Simulation summary

Q: What does AMSET without the carriers' screening of phonons (r²SCAN's bands fitted to HSE06's, with spin-orbit coupling) give for Pt4Ge3Sb2Te3 in R3 (temperature: 300, bands: hse06, carriers: holes, doping: 19)?
A: The mobility of holes at 300 K by AMSET is 1416 cm²/(V s), the mobility of holes at 300 K by AMSET along the second-best axis is 1576 cm²/(V s), the share of polar phonons in the pure crystal's scattering of holes at 300 K is 88 %, the rate at which polar phonons scatter holes in the pure crystal at 300 K is 5.2 per ps, the mobility with 10¹⁹ holes per cm³ at 300 K by AMSET is 876 cm²/(V s) and the conductivity with 10¹⁹ holes per cm³ at 300 K by AMSET is 1404 S/cm.

Q: What does AMSET (r²SCAN's bands fitted to HSE06's, with spin-orbit coupling) give for InGa$_{18}$AlN$_{20}$ in Pmm2, no. 25 (temperature: 300, bands: hse06, carriers: holes, doping: 19)?
A: The mobility of holes at 300 K by AMSET is 271 cm²/(V s), the mobility of holes at 300 K by AMSET along the second-best axis is 128 cm²/(V s), the share of polar phonons in the pure crystal's scattering of holes at 300 K is 74 %, the rate at which polar phonons scatter holes in the pure crystal at 300 K is 6.0 per ps, the mobility with 10¹⁹ holes per cm³ at 300 K by AMSET is 61 cm²/(V s) and the conductivity with 10¹⁹ holes per cm³ at 300 K by AMSET is 98 S/cm.

Task: estimate the AMSET without the carriers' screening of phonons (r²SCAN's bands fitted to HSE06's, with spin-orbit coupling) result for Cs2Pd3SnSe6 in R-3m (temperature: 300, bands: hse06, carriers: holes, doping: 19).
Answer: mobility of holes at 300 K by AMSET 12 cm²/(V s), mobility of holes at 300 K by AMSET along the second-best axis 15 cm²/(V s), share of polar phonons in the pure crystal's scattering of holes at 300 K 99 %, rate at which polar phonons scatter holes in the pure crystal at 300 K 144.6 per ps, mobility with 10¹⁹ holes per cm³ at 300 K by AMSET 10 cm²/(V s) and conductivity with 10¹⁹ holes per cm³ at 300 K by AMSET 16 S/cm

Task: estimate the AMSET without the carriers' screening of phonons (r²SCAN's bands fitted to HSE06's, with spin-orbit coupling) result for CdSb2 in I4122 (temperature: 300, bands: hse06, carriers: holes, doping: 19).
Answer: mobility of holes at 300 K by AMSET 213 cm²/(V s), mobility of holes at 300 K by AMSET along the second-best axis 160 cm²/(V s), share of polar phonons in the pure crystal's scattering of holes at 300 K 98 %, rate at which polar phonons scatter holes in the pure crystal at 300 K 28.2 per ps, mobility with 10¹⁹ holes per cm³ at 300 K by AMSET 142 cm²/(V s) and conductivity with 10¹⁹ holes per cm³ at 300 K by AMSET 228 S/cm